According to PBEsol + Kubo-Greenwood, a random distribution of Mg on the Si sublattice of nickel silicide NiSi in Pnma (c = 6.2/100 per lattice site, or 12% relative to Si sites only, static ions, directional average) (remark: a cell changed shape, which a film might not allow) has a residual resistivity ρ0 of 50.5 μΩ-cm and a residual resistivity per unit defect concentration of 8.1 μΩ cm per % of sites.
According to r2SCAN + Kubo-Greenwood on PBEsol geometries, a random distribution of Ta on the Al sublattice of Al in Fm-3m (N_defects/N_sites = 12.0/100, static ions, directional average) has a residual resistivity ρ0 of 75.0 μΩ-cm and a residual resistivity per unit defect concentration of 6.2 μΩ cm per % of sites.